Simulation summary

Q: What does PBEsol on HSE06 geometries give for a substitutional Ta impurity at the Hf site in HZO (HfZrO₄) (space group Pc) (polar orthorhombic phase, Hf and Zr in alternate (001) planes, charge 0, spin 1/2, about C1 symmetry, nucleus: Zr with 7 O at 2.04 to 2.26 Å, 3.92 Å from the atom with the most spin) (remark: hardly checked against measurements for such a metal; the isotropic part lacks core polarization)?
A: The axial ⁹¹Zr hyperfine coupling b (A∥ = a + 2b) is -0.96 MHz.

Task: estimate the r2SCAN on HSE06 geometries result for Ge on Zr's site next to La on Zr's site in monoclinic ZrO2 (space group P21/c) (charge 0, spin 1/2, about C1 symmetry, nucleus: Zr with 7 O at 2.02 to 2.37 Å, 2.13 Å from the atom with the most spin) (remark: a lower, rearranged state exists; the isotropic part lacks core polarization; in a test radical the isotropic part was over 25% off the all-electron value).
Answer: axial ⁹¹Zr hyperfine coupling b (A∥ = a + 2b) -0.68 MHz